fluorine at the coincidence-lattice interface of iridium (111) with the titanium-terminated (111) face of TiN, one solute atom per 1.02 nm², matched at 16:13 surface cells, rotated by 13.9°, TiN strained by 0.8% and 0.8% by DFT-PBEsol (remark: the same calculation in r2SCAN missed its lab check; an idealized interface, with no sites tried inside the TiN; the conductor would break within itself first) → Rice-Wang change in the work of separation per solute atom (negative if embrittling) (solute on the TiN fracture surface) -4.41 eV
excess Ga atom dissolved in methylated organosilicate (SiCOH), one –CH3 per Si, mean over cells' lowest sites by HSE06 on r2SCAN geometries (remark: not checked against measurements; the glass is a bond-switching model) → transition level above valence band (+1/0) 4.61 eV